Simulation summary

## ordered InP0.8As0.2(100) surface (space group I-4), 4.7 Å slab
r2SCAN results
avg. NN distance rNN: 2.480 Å
distance between the top and bottom atomic planes of the slab: 3.928 Å
separation of the closest pair of atoms: 2.082 Å

## ScAu8Ag2, (100)-oriented film, ≈14-Å-thick layer with the outermost Ag substituted by Zn, indices in the ordered crystal's lattice basis
PBEsol results
avg. NN distance rNN: 2.744 Å
thickness excluding van der Waals radii: 12.71 Å
substituent–host nearest-neighbor distance in the film: 2.568 Å